Computed values

crystal & system & method & remark & C_Q (e²qQ/h) of ⁶⁷Zn [MHz] & quadrupolar asymmetry parameter η_Q \\
\hline
a-Ga-Zn-O (cation ratio Ga:Zn = 1:5) & Zn atom (neighbours O at 1.91, 1.93, 2.01 and 2.01 Å; nearest metal Zn at 2.77 Å; 2.27 Å from the defect) at interstitial H (charge +1; as a hydroxyl; nearest metals Zn at 2.3 Å, Zn at 2.5 Å, Zn at 2.5 Å, Zn at 2.6 Å and Zn at 2.7 Å) & LAK on r2SCAN geometries & such values missed their lab check; a learned potential made the glass & 14.9 & 0.73 \\